Relaxed structures from a DFT study of interstitial C in Bi3SbTe6 (R-3m)

They can include metastable forms and reference structures, such as a clean host or a free molecule. Learned potentials proposed many of the starting structures, and made any amorphous part.

A periodic cell (Bi18CSb6Te36, charge +2), relaxed in r2SCAN+rVV10 with forces of up to 0.17 eV/Å left:
61
Lattice="-4.3691 -2.5225 -10.4233 8.7383 5.045 -10.4233 0 -15.1351 0" pbc="T T T"
Sb 4.352 -7.595 -18.796
Bi 4.379 -0.027 -18.793
Te 2.125 -13.905 -17.111
Te 4.393 -10.048 -17.093
Te 2.233 -6.326 -17.098
Te 4.339 -2.537 -17.026
Te -0.012 -5.036 -14.261
Te 0.031 -12.681 -14.182
Te 2.254 -8.804 -14.214
Te 6.46 -8.793 -14.182
Te 4.357 -5.102 -14.203
Te 2.141 -1.203 -14.181
Te 6.613 -1.213 -14.215
Te 4.398 2.54 -14.243
Bi -2.159 -11.365 -12.518
Bi 2.231 -11.31 -12.486
Bi 0.026 -7.559 -12.51
Sb 4.357 -7.555 -12.459
Bi 2.186 -3.758 -12.515
Bi 6.571 -3.765 -12.511
Bi 4.428 0.018 -12.486
Bi 6.552 3.783 -12.48
Bi -2.182 -3.936 -12.433
Sb 0.139 0.078 -12.374
Te 2.156 1.245 -10.467
Te -2.204 -13.871 -10.434
Te -0.016 -10.077 -10.439
Te 4.381 -10.065 -10.443
Te -2.18 -6.333 -10.448
Te 2.167 -6.335 -10.394
Te 6.532 -6.288 -10.447
Te -4.32 -2.493 -10.374
Te -0.009 -2.542 -10.431
Te 4.372 -2.544 -10.44
Te 8.704 -2.522 -10.392
Te 6.581 1.262 -10.442
Bi -0.056 -12.611 -8.456
Bi 2.159 -1.311 -8.458
Bi 2.183 -8.761 -8.439
Bi 6.536 -8.804 -8.369
Sb -0.029 -5.049 -8.372
Bi -2.195 -1.268 -8.447
Bi 6.616 -1.297 -8.444
Sb 4.416 2.55 -8.437
Bi -2.203 -8.864 -8.325
Bi 4.328 -5.045 -8.323
Te -2.248 -11.403 -6.661
Te 0.006 -7.516 -6.674
Te -2.135 -3.787 -6.672
Te 2.108 -3.813 -6.66
Te 2.244 -11.601 -6.638
Te 4.341 -7.586 -6.6
Te 4.18 0.179 -6.634
Te 0.235 0.134 -6.528
C 2.222 1.281 -5.911
Te 0 -10.102 -3.837
Te 2.127 -6.285 -3.778
Te -0.013 -2.617 -3.764
Te 2.239 1.293 -3.682
Bi -0.131 -12.534 -2.008
Sb 0.005 -5.057 -2.036

A periodic cell (Bi18CSb6Te36, charge +2, atomic moments summing to 1.1 μB), relaxed in r2SCAN+rVV10 with forces of up to 0.15 eV/Å left:
61
Lattice="-4.3691 -2.5225 -10.4233 8.7383 5.045 -10.4233 0 -15.1351 0" pbc="T T T"
Bi 4.356 -0.127 -18.985
Sb 4.357 -7.557 -18.852
Te 4.379 -9.99 -17.129
Te 2.247 -6.368 -17.063
Te 4.34 -2.531 -17.052
Te 2.491 1.291 -16.96
C 4.391 1.71 -16.063
Te 0.013 -5.055 -14.287
Te -0.009 -12.705 -14.159
Te 2.25 -8.843 -14.197
Te 6.513 -8.818 -14.185
Te 4.367 -5.138 -14.189
Te 2.105 -1.266 -14.168
Te 6.604 -1.256 -14.182
Te 4.367 2.455 -14.094
Bi -2.217 -11.361 -12.481
Bi 0.013 -7.567 -12.546
Sb 4.396 -7.598 -12.483
Bi -2.122 -3.83 -12.484
Bi 2.169 -3.826 -12.472
Bi 6.579 -3.81 -12.484
Sb -0.029 -0.042 -12.469
Bi 2.033 -11.287 -12.365
Bi 4.373 -0.162 -12.411
Bi 6.719 3.83 -12.376
Te -2.148 -6.354 -10.464
Te -2.19 -13.883 -10.424
Te -0.021 -10.104 -10.433
Te 4.385 -10.123 -10.426
Te 2.153 -6.334 -10.378
Te 6.544 -6.33 -10.421
Te 0.009 -2.553 -10.429
Te 4.356 -2.608 -10.396
Te 6.524 1.213 -10.45
Te 2.22 1.255 -10.34
Sb 0.098 -5.144 -8.466
Sb 4.242 2.402 -8.507
Bi 6.577 -8.809 -8.397
Bi 6.526 -1.315 -8.363
Bi -2.162 -16.343 -8.348
Bi -0.051 -12.63 -8.333
Bi 2.213 -8.9 -8.346
Bi -2.246 -8.839 -8.321
Bi 4.39 -5.132 -8.313
Bi 2.147 -1.351 -8.339
Te 2.246 -11.449 -6.671
Te 0.021 -7.532 -6.688
Te 2.106 -3.89 -6.654
Te 4.341 0.035 -6.685
Te -2.269 -11.395 -6.64
Te 4.385 -7.645 -6.579
Te -2.449 -3.758 -6.556
Te -0.013 -0.023 -6.57
Te 0.001 -10.095 -3.852
Te 2.122 -6.298 -3.787
Te 0.02 -2.6 -3.765
Te 2.263 1.275 -3.759
Bi 0.018 -12.571 -2.074
Sb 0.029 -5.061 -2.051
Te -0.005 -7.572 -0.013
Te 0.024 -0.012 -0.038

A periodic cell (Bi18CSb6Te36, charge +4), relaxed in r2SCAN+rVV10 with forces of up to 0.18 eV/Å left:
61
Lattice="-4.3691 -2.5225 -10.4233 8.7383 5.045 -10.4233 0 -15.1351 0" pbc="T T T"
Te 4.369 2.506 -20.81
Bi 4.565 -0.159 -18.967
Sb 4.327 -7.564 -18.755
Te 4.358 -10.045 -17.068
Te 4.391 -2.558 -17.055
Te 2.227 -6.345 -17.037
Te 1.862 -13.916 -16.943
Te 2.285 -8.835 -14.214
Te 6.488 -8.828 -14.199
Te 0 -5.059 -14.243
Te 4.369 -5.129 -14.2
Te 2.112 -1.273 -14.158
Te 6.602 -1.252 -14.213
Te 4.423 2.513 -14.239
Te -0.013 -12.754 -14.126
Bi 0.079 -7.62 -12.561
Sb 4.394 -7.56 -12.483
Bi -2.191 -3.862 -12.469
Bi 2.204 -3.815 -12.473
Bi 6.517 -3.758 -12.489
Bi 4.397 -0.002 -12.485
Bi 6.594 3.754 -12.47
Bi 2.395 -11.313 -12.395
Sb -0.009 -0.251 -12.372
Bi -2.383 -11.288 -12.343
Te 4.379 -10.118 -10.455
Te -2.209 -13.909 -10.365
Te 0.025 -10.106 -10.439
Te -2.152 -6.343 -10.38
Te 2.149 -6.327 -10.383
Te 6.551 -6.335 -10.382
Te -0.009 -2.561 -10.432
Te 4.358 -2.529 -10.428
Te 8.716 -2.542 -10.423
Te 2.203 1.238 -10.399
Te 6.554 1.224 -10.411
Bi -0.172 -12.747 -8.561
Sb 4.361 2.358 -8.607
Bi 2.225 -8.736 -8.432
Bi 6.557 -8.694 -8.387
Bi 4.357 -5.001 -8.371
Bi -2.172 -8.916 -8.35
Sb 0.035 -5.11 -8.271
Bi -2.202 -1.335 -8.323
Bi 2.143 -1.302 -8.333
Bi 6.512 -1.272 -8.299
Te -2.227 -11.448 -6.667
Te 4.348 0.043 -6.682
Te -0.019 -15.127 -6.62
Te 0.028 -7.545 -6.648
Te 4.367 -7.511 -6.64
Te -2.148 -3.88 -6.647
Te 2.141 -3.829 -6.598
Te 2.534 -11.364 -6.522
C 4.384 -10.921 -5.66
Te -0.023 -10.101 -3.773
Te -0.007 -2.592 -3.8
Te 2.101 -6.303 -3.748
Te 2.238 1.249 -3.705
Bi -0.069 -12.647 -2.079
Sb 0.008 -5.049 -2.122

A periodic cell (Bi18CSb6Te36), relaxed in r2SCAN+rVV10:
61
Lattice="-4.3691 -2.5225 -10.4233 8.7383 5.045 -10.4233 0 -15.1351 0" pbc="T T T"
Sb 4.298 -7.57 -18.855
Bi 4.365 -0.021 -18.811
Te 2.048 1.181 -17.198
Te 4.317 -10.055 -17.129
Te 2.217 -6.317 -17.07
Te 4.395 -2.507 -17.025
Te 4.357 -12.603 -14.315
Te 4.368 -4.952 -14.266
Te -0.083 -12.694 -14.206
Te 2.206 -8.76 -14.244
Te 6.444 -8.771 -14.236
Te 2.14 -1.187 -14.175
Te 6.625 -1.197 -14.198
Te -0.002 -5.126 -14.124
Bi 2.185 -11.337 -12.578
Bi 6.553 -11.337 -12.551
Bi -2.234 -11.374 -12.463
Sb 4.357 -7.526 -12.532
Bi 2.211 -3.703 -12.507
Bi 6.509 -3.727 -12.459
Bi 4.391 0.055 -12.488
Sb -0.033 -15.119 -12.447
Bi -0.009 -7.632 -12.413
Bi -2.123 -3.795 -12.326
Te 4.372 -9.873 -10.693
Te 2.096 -13.822 -10.617
Te 6.515 -6.265 -10.453
Te -2.25 -13.9 -10.435
Te -0.003 -10.158 -10.394
Te 8.693 -10.111 -10.437
Te -2.189 -6.367 -10.414
Te 0.053 -2.504 -10.373
Te 4.35 -2.47 -10.397
Te 8.674 -2.506 -10.368
Te 6.544 1.267 -10.426
Te 2.164 -6.362 -10.346
Sb 4.394 -12.5 -8.758
Bi 2.184 -8.763 -8.504
Bi -0.131 -12.69 -8.36
Bi -2.205 -8.839 -8.379
Bi 6.503 -8.802 -8.424
Bi -2.223 -1.325 -8.42
Sb 0.007 -5.026 -8.337
Bi 4.284 -4.979 -8.323
Bi 6.537 -1.251 -8.286
Bi 2.275 -0.768 -8.163
C 3.35 1.275 -7.398
Te -2.273 -11.396 -6.658
Te 0.035 -7.562 -6.696
Te -2.147 -3.826 -6.652
Te 2.067 -3.798 -6.672
Te -0.149 -15.179 -6.557
Te 2.356 -12.065 -6.587
Te 4.331 -7.581 -6.65
Te 4.419 -0.134 -6.108
Te -0.012 -10.102 -3.816
Te 2.114 -6.3 -3.756
Te 0.042 -2.592 -3.762
Te 2.177 1.192 -3.678
Sb 0.043 -5.03 -2.075
Bi -0.062 -12.581 -2.039

A periodic cell (Bi18CSb6Te36, charge -2), relaxed in r2SCAN+rVV10 with forces of up to 0.21 eV/Å left:
61
Lattice="-4.3691 -2.5225 -10.4233 8.7383 5.045 -10.4233 0 -15.1351 0" pbc="T T T"
Sb 4.257 -7.532 -18.825
Bi 4.403 0.009 -18.836
Te 2.139 -6.147 -17.19
Te 2.119 1.155 -17.163
Te 4.307 -10.008 -17.126
Te 4.291 -2.493 -17.097
Te 4.375 -12.601 -14.334
Te 6.483 -8.71 -14.267
Te 4.344 -5.045 -14.263
Te 6.621 -1.237 -14.261
Te 0 -12.716 -14.247
Te 2.242 -8.763 -14.22
Te 2.115 -1.247 -14.18
Te -0.042 -5.2 -14.103
Bi 2.209 -11.364 -12.56
Bi 6.582 -11.274 -12.614
Bi 6.57 -3.779 -12.561
Bi 4.386 0.017 -12.55
Sb -0.023 -15.127 -12.45
Bi -2.197 -11.354 -12.506
Sb 4.369 -7.572 -12.469
Bi 2.181 -3.82 -12.469
Bi 0.01 -7.659 -12.389
Bi -2.156 -3.778 -12.381
Te 6.686 1.336 -10.653
Te 2.127 -13.881 -10.559
Te 4.387 -10.007 -10.606
Te -2.194 -6.358 -10.453
Te 4.362 -2.553 -10.513
Te -2.229 -13.865 -10.423
Te -0.007 -10.173 -10.392
Te 8.693 -10.067 -10.442
Te 2.176 -6.358 -10.411
Te 6.508 -6.278 -10.399
Te 0.036 -2.509 -10.388
Bi 6.443 -0.994 -8.607
Sb 4.513 2.321 -8.606
Bi -2.156 -16.372 -8.407
Bi -0.014 -12.671 -8.369
Bi -2.243 -8.853 -8.398
Bi 2.195 -8.943 -8.37
Bi 6.507 -8.841 -8.409
Sb 0.041 -5.056 -8.411
Bi 4.337 -5.055 -8.366
Bi 2.568 -1.014 -8.229
C 4.585 0.269 -7.919
Te 2.35 -11.576 -6.748
Te -2.265 -11.397 -6.684
Te -0.004 -7.592 -6.703
Te 2.084 -3.864 -6.708
Te -2.107 -3.808 -6.699
Te -0.037 -15.15 -6.629
Te 4.344 -7.596 -6.609
Te 4.196 -0.205 -5.847
Te 0.032 -10.108 -3.878
Te 2.2 -6.333 -3.841
Te 0.061 -2.567 -3.832
Te 2.116 -13.85 -3.711
Sb 0.073 -5.051 -2.124
Bi -0.033 -12.557 -2.021
Te 0.02 -7.567 -0.132

A periodic cell (Bi18CSb6Te36, charge -1, atomic moments summing to 0.6 μB), relaxed in r2SCAN+rVV10:
61
Lattice="-4.3691 -2.5225 -10.4233 8.7383 5.045 -10.4233 0 -15.1351 0" pbc="T T T"
Sb 4.334 -7.558 -18.83
Bi 4.403 -0.012 -18.837
Te 2.075 -13.918 -17.144
Te 4.409 -9.996 -17.118
Te 2.223 -6.369 -17.042
Te 4.368 -2.501 -17.025
Te 4.499 2.268 -15.265
Te 0.088 -12.676 -14.171
Te 2.314 -8.886 -14.2
Te 6.465 -8.873 -14.183
Te 4.388 -5.09 -14.214
Te 0.008 -5.045 -14.236
Te 6.529 -1.1 -14.151
Te 2.157 -1.143 -14.136
C 4.358 -12.615 -13.165
Sb -0.003 -15.112 -12.47
Bi -2.149 -11.337 -12.486
Bi 0.067 -7.591 -12.518
Sb 4.403 -7.544 -12.518
Bi -2.227 -3.8 -12.485
Bi 2.206 -3.746 -12.489
Bi 6.591 -3.7 -12.501
Bi 2.422 -11.471 -12.413
Bi 6.302 -11.459 -12.386
Bi 4.327 0.283 -12.327
Te -2.218 -13.834 -10.455
Te -2.159 -6.317 -10.451
Te 2.241 -6.334 -10.491
Te 6.555 -6.266 -10.461
Te 0.016 -2.547 -10.464
Te -0.004 -10.097 -10.39
Te 8.734 -10.074 -10.42
Te 4.357 -2.525 -10.37
Te 2.078 -13.904 -10.345
Te 4.365 -10.05 -10.333
Te 6.59 1.247 -10.317
Bi -2.163 -16.382 -8.464
Sb 0.085 -5.09 -8.538
Sb 4.306 -12.637 -8.385
Bi -2.2 -8.843 -8.403
Bi 6.539 -8.79 -8.388
Bi 4.367 -5.047 -8.387
Bi -0.071 -12.613 -8.318
Bi 2.143 -8.828 -8.324
Bi 2.16 -1.289 -8.347
Bi 6.543 -1.291 -8.326
Te -1.944 -3.838 -6.813
Te -0.038 -7.489 -6.668
Te 2.123 -3.856 -6.666
Te -0.026 -15.145 -6.577
Te -2.29 -11.366 -6.637
Te 2.216 -11.377 -6.632
Te 4.36 -7.58 -6.584
Te 4.362 0.05 -6.637
Te 2.221 -13.846 -3.767
Te 0.009 -10.063 -3.836
Te 2.133 -6.262 -3.798
Te -0.103 -2.571 -3.736
Bi -0.024 -12.602 -2.069
Sb -0.002 -5.057 -2.074
Te 0 -7.541 -0.063

A periodic cell (Bi18CSb6Te36, charge +1, atomic moments summing to 0.6 μB), relaxed in r2SCAN+rVV10 with forces of up to 0.26 eV/Å left:
61
Lattice="-4.3691 -2.5225 -10.4233 8.7383 5.045 -10.4233 0 -15.1351 0" pbc="T T T"
Sb 4.342 -7.597 -18.81
Bi 4.383 -0.012 -18.809
Te 2.147 -13.894 -17.099
Te 4.384 -10.033 -17.088
Te 2.222 -6.327 -17.106
Te 4.332 -2.534 -17.037
Te -0.025 -5.035 -14.264
Te 4.395 2.538 -14.256
Te 0.025 -12.686 -14.176
Te 2.231 -8.799 -14.229
Te 6.455 -8.795 -14.194
Te 4.35 -5.093 -14.22
Te 2.134 -1.207 -14.171
Te 6.601 -1.231 -14.231
Bi -2.179 -11.368 -12.511
Bi 2.239 -11.312 -12.51
Bi 0.008 -7.567 -12.525
Sb 4.351 -7.565 -12.469
Bi 2.172 -3.777 -12.505
Bi 6.554 -3.774 -12.527
Bi 4.427 0.028 -12.51
Bi 6.591 -11.326 -12.445
Bi -2.202 -3.924 -12.421
Sb 0.16 0.09 -12.348
Te 4.374 -10.051 -10.458
Te -2.195 -6.341 -10.455
Te 6.517 -6.297 -10.456
Te 6.586 1.251 -10.458
Te -2.208 -13.884 -10.432
Te 2.189 -13.87 -10.45
Te -0.02 -10.083 -10.443
Te 2.16 -6.339 -10.414
Te -4.348 -2.509 -10.428
Te -0.021 -2.539 -10.429
Te 4.366 -2.544 -10.445
Te 8.697 -2.525 -10.41
Bi 2.153 -1.295 -8.452
Bi -0.044 -12.623 -8.449
Sb 4.43 -12.574 -8.412
Bi 2.177 -8.802 -8.424
Bi 6.552 -8.808 -8.384
Sb -0.038 -5.055 -8.383
Bi 6.583 -1.286 -8.435
Bi -2.212 -8.866 -8.343
Bi 4.321 -5.055 -8.343
Bi -2.109 -1.219 -8.322
Te -2.256 -11.409 -6.672
Te 0.002 -7.523 -6.68
Te -2.13 -3.801 -6.664
Te 2.1 -3.817 -6.674
Te 2.256 -11.594 -6.618
Te 4.343 -7.595 -6.612
Te 4.194 0.184 -6.616
Te 0.275 0.155 -6.508
C 2.284 1.313 -5.847
Te -0.006 -10.114 -3.839
Te 2.13 -6.297 -3.799
Te -0.022 -2.624 -3.772
Te 2.269 1.307 -3.644
Bi -0.131 -12.556 -1.998
Sb -0.008 -5.058 -2.049

A periodic cell (Bi18CSb6Te36, charge +1, atomic moments summing to 1.8 μB), relaxed in r2SCAN+rVV10 with forces of up to 0.10 eV/Å left:
61
Lattice="-4.3691 -2.5225 -10.4233 8.7383 5.045 -10.4233 0 -15.1351 0" pbc="T T T"
Sb 4.348 -7.591 -18.815
Bi 4.42 -0.045 -18.813
Te 4.387 -10.042 -17.06
Te 2.232 -6.36 -17.086
Te 1.887 -13.866 -16.951
Te 4.366 -2.547 -17.044
Te 0.019 -5.086 -14.267
Te 2.269 -8.813 -14.188
Te 6.523 -8.816 -14.197
Te 4.358 -5.132 -14.219
Te 2.109 -1.268 -14.152
Te 6.59 -1.254 -14.2
Te 4.404 2.512 -14.246
Te 0 -12.763 -14.014
Bi -0.017 -7.58 -12.468
Sb 4.402 -7.563 -12.507
Bi -2.174 -3.86 -12.481
Bi 2.192 -3.836 -12.488
Bi 6.531 -3.808 -12.486
Bi 4.383 0.004 -12.467
Bi 6.604 3.766 -12.506
Bi -2.362 -11.316 -12.38
Bi 2.382 -11.269 -12.395
Sb -0.013 -0.189 -12.345
Te -2.194 -13.903 -10.412
Te 0.008 -10.135 -10.444
Te 4.407 -10.111 -10.448
Te 2.181 -6.356 -10.424
Te -2.174 -6.349 -10.438
Te 6.555 -6.332 -10.426
Te -4.343 -2.56 -10.435
Te -0.014 -2.615 -10.407
Te 4.359 -2.536 -10.441
Te 8.702 -2.545 -10.434
Te 2.17 1.238 -10.408
Te 6.549 1.249 -10.417
Sb 4.339 2.422 -8.531
Bi -0.043 -12.653 -8.378
Bi -2.198 -8.873 -8.374
Bi 2.202 -8.84 -8.402
Sb 0.007 -5.13 -8.357
Bi 4.361 -5.06 -8.406
Bi -2.181 -1.306 -8.355
Bi 2.14 -1.302 -8.371
Bi 6.593 -8.79 -8.345
Bi 6.513 -1.262 -8.336
Te -2.247 -11.414 -6.675
Te 0.01 -7.57 -6.657
Te 4.378 -7.558 -6.655
Te -2.135 -3.866 -6.66
Te 2.129 -3.859 -6.661
Te 4.345 0.045 -6.685
Te -0.005 -0.02 -6.602
Te 2.484 -11.348 -6.515
C 4.381 -10.873 -5.585
Te -0.026 -10.115 -3.81
Te 2.092 -6.31 -3.761
Te 0.011 -2.616 -3.814
Te 2.253 1.234 -3.731
Sb 0.001 -5.048 -2.095
Bi 0.035 -12.624 -2.018

A periodic cell (Bi18CSb6Te36, charge +3, atomic moments summing to 0.6 μB), relaxed in r2SCAN+rVV10 with forces of up to 0.11 eV/Å left:
61
Lattice="-4.3691 -2.5225 -10.4233 8.7383 5.045 -10.4233 0 -15.1351 0" pbc="T T T"
Te 4.365 2.508 -20.821
Bi 4.553 -0.157 -18.954
Sb 4.32 -7.578 -18.761
Te 4.36 -10.048 -17.06
Te 2.216 -6.344 -17.052
Te 1.878 -13.864 -16.97
Te 4.384 -2.551 -17.048
Te 4.415 2.519 -14.25
Te 2.287 -8.82 -14.218
Te 6.497 -8.821 -14.207
Te 0.007 -5.059 -14.23
Te 4.366 -5.113 -14.202
Te 2.109 -1.263 -14.152
Te 6.599 -1.252 -14.207
Te -0.018 -12.783 -14.094
Bi 0.096 -7.606 -12.54
Sb 4.403 -7.535 -12.482
Bi -2.177 -3.851 -12.45
Bi 2.201 -3.813 -12.453
Bi 6.524 -3.792 -12.461
Bi 4.394 -0.005 -12.496
Bi 6.591 3.757 -12.479
Bi -2.37 -11.285 -12.373
Bi 2.38 -11.302 -12.415
Sb 0 -0.203 -12.371
Te 4.371 -10.11 -10.465
Te -2.21 -13.903 -10.356
Te 0.015 -10.124 -10.431
Te -2.163 -6.357 -10.372
Te 2.17 -6.334 -10.416
Te 6.546 -6.314 -10.419
Te -0.008 -2.591 -10.395
Te 4.36 -2.52 -10.428
Te 8.722 -2.529 -10.436
Te 2.2 1.247 -10.398
Te 6.55 1.241 -10.411
Sb 4.354 2.383 -8.598
Bi -0.166 -12.761 -8.542
Bi 2.212 -8.797 -8.398
Bi 4.36 -5.03 -8.389
Bi -2.174 -8.917 -8.339
Bi 6.548 -8.754 -8.344
Sb 0.037 -5.115 -8.309
Bi -2.194 -1.344 -8.331
Bi 2.142 -1.311 -8.341
Bi 6.512 -1.267 -8.31
Te -2.238 -11.456 -6.663
Te -2.136 -3.888 -6.654
Te 4.352 0.054 -6.687
Te 0.022 -7.561 -6.641
Te 4.361 -7.528 -6.636
Te 2.143 -3.839 -6.62
Te -0.022 -0.015 -6.611
Te 2.523 -11.344 -6.538
C 4.391 -10.894 -5.661
Te -0.028 -10.099 -3.787
Te 0.004 -2.583 -3.793
Te 2.105 -6.294 -3.749
Te 2.248 1.248 -3.698
Bi -0.061 -12.643 -2.081
Sb -0.001 -5.057 -2.118

A periodic cell (Bi18CSb6Te36, charge +4), relaxed in r2SCAN+rVV10 with forces of up to 0.14 eV/Å left:
61
Lattice="-4.3691 -2.5225 -10.4233 8.7383 5.045 -10.4233 0 -15.1351 0" pbc="T T T"
Te 4.369 -12.587 -20.838
Bi 4.166 -0.041 -18.873
Sb 4.347 -7.56 -18.813
Te 2.073 -13.903 -17.093
Te 4.388 -9.98 -17.102
Te 2.248 -6.333 -17.068
Te 4.311 -2.485 -16.992
C 6.56 2.019 -15.226
Te 4.699 2.564 -14.47
Te 4.381 -5.116 -14.255
Te -0.043 -4.988 -14.255
Te 0.046 -12.623 -14.182
Te 2.22 -8.788 -14.155
Te 6.514 -8.778 -14.165
Te 2.144 -1.209 -14.196
Te 6.597 -1.314 -14.139
Bi -2.221 -11.321 -12.577
Sb 4.418 -7.562 -12.559
Bi 2.204 -3.803 -12.562
Sb 0.028 -15.052 -12.485
Bi -0.046 -7.477 -12.51
Bi 6.564 -3.862 -12.479
Bi 4.359 -0.127 -12.441
Bi 2.017 -11.212 -12.265
Bi 6.548 -11.207 -12.269
Bi -2.012 -3.644 -12.287
Te -0.024 -10.059 -10.454
Te 0.031 -2.51 -10.483
Te 4.364 -2.489 -10.489
Te 2.184 -13.873 -10.438
Te -2.169 -13.823 -10.439
Te 4.353 -10.041 -10.402
Te -2.219 -6.314 -10.435
Te 2.199 -6.298 -10.41
Te 6.573 -6.304 -10.405
Te 6.546 1.265 -10.387
Sb 0.228 -5.153 -8.573
Bi -2.159 -16.207 -8.425
Bi 0.002 -12.577 -8.367
Sb 4.311 -12.593 -8.396
Bi 6.511 -8.815 -8.355
Bi 2.175 -8.838 -8.291
Bi -2.261 -8.745 -8.261
Bi 4.424 -5.099 -8.341
Bi 6.531 -1.268 -8.34
Bi 2.234 -1.206 -8.329
Te -2.237 -11.371 -6.658
Te 0.03 -7.47 -6.664
Te -2.093 -3.796 -6.742
Te 2.146 -3.82 -6.733
Te 0.008 -15.106 -6.629
Te 2.243 -11.392 -6.622
Te 4.368 -7.558 -6.572
Te 4.374 0.09 -6.642
Te 0.001 -10.088 -3.883
Te -0.339 -2.647 -3.903
Te 2.093 -6.241 -3.772
Te 2.267 1.305 -3.737
Bi 0.045 -12.547 -2.068
Sb -0.043 -5.188 -1.95
Te 0.025 -7.541 -0.053

A periodic cell (Bi18CSb6Te36, charge +3, atomic moments summing to 0.6 μB), relaxed in r2SCAN+rVV10 with forces of up to 0.12 eV/Å left:
61
Lattice="-4.3691 -2.5225 -10.4233 8.7383 5.045 -10.4233 0 -15.1351 0" pbc="T T T"
Bi 4.389 0.184 -18.927
Sb 4.369 -7.609 -18.805
Te 4.422 -2.557 -17.2
Te 4.392 -10.034 -17.07
Te 2.225 -6.383 -17.1
Te 2.169 1.205 -17.084
C 4.996 -2.943 -15.231
Te 4.465 -4.779 -14.364
Te 6.317 -1.558 -14.369
Te 0.024 -5.053 -14.285
Te 4.419 2.458 -14.293
Te 0.001 -12.71 -14.241
Te 6.514 -8.855 -14.162
Te 2.321 -8.847 -14.203
Te 2.077 -1.211 -14.149
Bi 2.225 -11.446 -12.581
Bi -2.146 -3.744 -12.554
Bi -2.128 -11.362 -12.515
Bi 0.112 -7.604 -12.535
Bi 2.107 -3.761 -12.518
Bi 4.318 -0.01 -12.464
Bi 6.618 3.685 -12.531
Sb -0.016 -15.119 -12.42
Sb 4.424 -7.837 -12.292
Bi 6.67 -3.868 -12.292
Te 0.075 -10.13 -10.478
Te 4.4 -10.103 -10.509
Te -2.185 -6.333 -10.528
Te 2.197 -6.326 -10.451
Te -4.363 -17.648 -10.426
Te -2.187 -13.875 -10.429
Te -4.338 -10.103 -10.436
Te 6.571 -6.377 -10.409
Te -0.002 -2.523 -10.445
Te 4.354 -2.549 -10.408
Te 6.576 1.225 -10.422
Te 2.208 1.255 -10.442
Bi -2.036 -8.929 -8.468
Bi 6.422 -1.418 -8.492
Bi -2.159 -16.373 -8.386
Bi -0.001 -12.66 -8.392
Bi 2.229 -8.844 -8.397
Bi 4.375 -5.13 -8.386
Bi 2.12 -1.268 -8.375
Bi 6.553 -8.84 -8.295
Sb 0.079 -5.036 -8.342
Sb 4.382 2.413 -8.301
Te -2.22 -11.389 -6.689
Te 2.248 -11.398 -6.681
Te 0.038 -7.527 -6.702
Te -2.098 -3.817 -6.699
Te 2.148 -3.836 -6.662
Te 4.374 0.011 -6.655
Te 4.357 -7.579 -6.579
Te -0.003 -0.008 -6.591
Te 2.26 -13.825 -3.802
Te 0.008 -10.084 -3.812
Te 2.165 -6.273 -3.757
Te 0.066 -2.638 -3.781
Bi 0.039 -12.572 -2.125
Sb 0.234 -4.969 -1.868

A periodic cell (Bi18CSb6Te36, charge +2), relaxed in r2SCAN+rVV10 with forces of up to 0.14 eV/Å left:
61
Lattice="-4.3691 -2.5225 -10.4233 8.7383 5.045 -10.4233 0 -15.1351 0" pbc="T T T"
Te 4.355 -5.103 -20.79
Sb 4.362 -7.487 -18.905
Bi 4.352 -0.042 -18.881
Te 2.26 -6.345 -17.095
Te 2.408 -13.742 -17.007
Te 4.382 -10.328 -17.043
Te 4.335 -2.51 -17.017
C 4.387 -12.599 -16.359
Te 0.001 -5.025 -14.285
Te -0.018 -12.682 -14.187
Te 2.242 -8.81 -14.206
Te 6.504 -8.803 -14.19
Te 4.379 -5.125 -14.219
Te 2.113 -1.243 -14.184
Te 6.602 -1.221 -14.206
Te 4.351 -12.621 -14.134
Sb 0.004 -15.129 -12.454
Bi -2.201 -11.344 -12.505
Sb 4.409 -7.571 -12.513
Bi 0.002 -7.532 -12.517
Bi -2.122 -3.789 -12.483
Bi 2.184 -3.803 -12.506
Bi 6.583 -3.798 -12.514
Bi 2.057 -11.268 -12.411
Bi 4.378 -0.152 -12.41
Bi 6.635 3.831 -12.412
Te -2.179 -13.837 -10.465
Te -2.179 -6.327 -10.452
Te 6.538 -6.29 -10.451
Te 0.034 -2.535 -10.465
Te -0.029 -10.063 -10.446
Te 4.347 -10.097 -10.437
Te 2.124 -6.289 -10.369
Te 4.375 -2.559 -10.445
Te 6.537 1.243 -10.433
Te 2.24 1.294 -10.361
Bi 6.51 -8.821 -8.461
Sb 0.063 -5.09 -8.48
Bi -2.136 -1.232 -8.453
Sb 4.317 2.491 -8.47
Bi -0.02 -12.61 -8.36
Bi 2.176 -1.278 -8.359
Bi 2.177 -8.857 -8.348
Bi -2.234 -8.79 -8.313
Bi 4.375 -5.107 -8.311
Bi 6.524 -1.252 -8.347
Te -2.273 -11.385 -6.679
Te 2.25 -11.412 -6.675
Te 0.005 -7.484 -6.674
Te 2.107 -3.84 -6.677
Te 4.348 0.089 -6.671
Te 4.366 -7.605 -6.595
Te -2.387 -3.649 -6.616
Te -0.01 -0.005 -6.617
Te 0.015 -10.096 -3.86
Te 2.12 -6.258 -3.796
Te -0.001 -2.577 -3.768
Te 2.271 1.308 -3.747
Bi 0.028 -12.556 -2.059
Sb 0.018 -5.006 -2.09
Te -0.016 -0.011 -0.036
